Cu$_{2}$O$_{3}$Sr (space group Cmmm) by r2SCAN shifted to the HSE06 gap => index of refraction along a at a wavelength of 589 nm 3.19, index of refraction along b at a wavelength of 589 nm 2.42, refractive index n in the crystallographic c direction at λ = 589 nm 1.86
MgMnO$_{6}$SiZn (space group Cmce) by r2SCAN+U shifted to the HSE06 gap => index of refraction along a at a wavelength of 589 nm 1.97, index of refraction along b at a wavelength of 589 nm 2.00, refractive index n in the crystallographic c direction at λ = 589 nm 1.99
Na$_{2}$Cu(SO$_{4}$)$_{2}$·6H$_{2}$O (space group P2$_{1}$/c) by r2SCAN shifted to the HSE06 gap => index of refraction along b at a wavelength of 589 nm 1.47, refractive index n at 4° from [100] (λ = 589 nm) 1.47, refractive index approximately perpendicular to (001) at a wavelength of 589 nm 1.48
Br$_{7}$Mn$_{2}$Tl$_{2}$ (space group P$\bar{1}$) by r2SCAN+U+rVV10 shifted to the HSE06 gap => refractive index at 589 nm nearly normal to the bc plane 1.89, principal refractive index at 589 nm (axis inclined 31° to c) 2.13, index of refraction at 589 nm along a principal axis tilted 23° from b 3.01
CuF$_{8}$KNa$_{2}$ (space group P$\bar{1}$) by r2SCAN shifted to the HSE06 gap => index of refraction along b at a wavelength of 589 nm 0.14, n(589 nm, E ⊥ ab) 1.78, refractive index n at 9° from [100] (λ = 589 nm) 1.93
Rb2CeCu2Se4 (space group C2/m) by r2SCAN+rVV10 shifted to the HSE06 gap => n(589 nm, E ⊥ ab) 2.55, index of refraction along b at a wavelength of 589 nm 2.88, index of refraction along a at a wavelength of 589 nm 3.55
Rb5AgPoO2 (space group P4/mmm) by r2SCAN shifted to the HSE06 gap+SOC => ordinary refractive index at 589 nm 2.00, refractive index n in the crystallographic c direction at λ = 589 nm 2.15
C$_{9}$H$_{10}$N$_{4}$O$_{2}$S (space group P$\bar{1}$) by r2SCAN+rVV10 shifted to the HSE06 gap => principal refractive index at 589 nm (axis inclined 47° to c) 1.54, index of refraction at 589 nm along a principal axis tilted 26° from b 1.93, refractive index n at 42° from [100] (λ = 589 nm) 2.10